At the DFT (PBEsol) level, HfSn3Se8 in I-42m (+1.5% biaxial strain in the (001) plane) shows a D(E) averaged from about 0.4 eV below to about 0.4 eV above E_F of 0.323 states/eV per atom, a strain energy per atom of 4.264 meV per atom and an average in-plane stress (σ_xx + σ_yy)/2 (tensile > 0) of 1.792 GPa.
According to DFT (LDA), Sn4SSe4Te3 in #6 (with the lattice vectors of Mo4SSe4Te3) has a D(E) averaged from about 0.4 eV below to about 0.4 eV above E_F of 0.374 states/eV per atom.